Simulation summary

Calculations on Al2CaGa [#62] with DFT-HSE06 yield a density of states within about 0.4 eV of the Fermi level of 0.227 states/eV per atom.

Calculations on an Ir substitutional on Ru (Ir_Ru) (8-fold site) in NbRu4Y3 [#123] (1 in 16) with HISS yield a density of states within about 0.4 eV of the Fermi level of 0.289 states/eV per atom.

With DFT-HSE06, we obtain for Mn substituting for Mo in A15 Mo3Pt [Pm-3n] (1 in 24) a density of states within about 0.4 eV of the Fermi level of 0.721 states/eV per atom, a spin polarisation near the Fermi level of -2.46 %, a net spin moment of the cell of 3.872 μB and a largest spin moment on one atom of 3.927 μB.

With DFT-HSE06, we obtain for neutral antisite Te on the Co sublattice (Te_Co) in Co2Sc5Te [#69] (32-atom cell) a density of states within about 0.4 eV of the Fermi level of 0.557 states/eV per atom.